| crystal | symmetry | theory | remark | magnetization M [μB/atom] |
|---|---|---|---|---|
| D024 TiPt3 | P63/mmc | r²SCAN | - | 0.00 |
| ZnLiNaS2 | Amm2 | r²SCAN | - | 0.00 |
| Be2Ir | P4/nmm | GGA-PBEsol | - | 0.00 |
| Ga3PdLa12 | Im-3m | r²SCAN | - | 0.00 |
| Co3Sc2Si | R-3m | GGA-PBE | - | 0.00 |
| Ag2KSbS4 | I-42m | r²SCAN+rVV10 | - | 0.00 |
| Mg30Ba5P7 | P4/mmm | GGA-PBEsol | - | 0.00 |
| Zn7Mo | Fm-3m | GGA-PBEsol | - | 0.00 |
| rhombohedral lead zirconate | R3m | GGA-PBEsol | - | 0.00 |
| CaMgZr2N4 | I-4m2 | r²SCAN | - | 0.00 |
| AlPt3NaGe | Imm2 | r²SCAN | - | 0.00 |
| Hg2LaSi2 | I4/mmm | r²SCAN | - | 0.00 |
| Bi2O5Te | Cm | r²SCAN+rVV10 | - | 0.00 |
| Zr2Te3I | P3m1 | rev-vdW-DF2 | the magnetic order is undecided | 0.08 |
| Pd2Sr3O5 | Immm | r²SCAN+rVV10 | - | 0.00 |
| Sc2CSb | P63/mmc | r²SCAN | - | 0.00 |
| Nb2RuH | I4/mcm | r²SCAN | - | 0.00 |
| Rb2SrCd2O4 | C2/m | r²SCAN | - | 0.00 |
| Sn3PO4F3 | R3 | r²SCAN+rVV10 | - | 0.00 |
| YNaI3 | P-6c2 | r²SCAN+rVV10 | - | 0.00 |
| PtPdMo | Imm2 | r²SCAN | - | 0.00 |
| GaCuPtNi | P4/nmm | r²SCAN | - | 0.00 |
| lead hafnate (PbHfO3) | R3c | GGA-PBEsol | - | 0.00 |
| h-yttrium indium oxide | - | r²SCAN | - | 0.00 |
| ThMn2Se4 | I422 | r²SCAN | - | 0.00 |
| ScMo3B6 | Amm2 | r²SCAN | - | 0.00 |
| Sb2PoTe2 | R-3m | r²SCAN+rVV10 | - | 0.00 |
| YSbTe2 | P4/mmm | r²SCAN+D4 | - | 0.00 |
| ScLaSb | I4/mmm | GGA-PBEsol | the magnetic order is undecided | 0.14 |
| Zr2Y2Te5 | P-3m1 | GGA-PBE | - | 0.00 |
| Nb2O3I2Br2 | C2 | r²SCAN+rVV10 | - | 0.00 |
| MgCl2 | Pnnm | r²SCAN+rVV10 | - | 0.00 |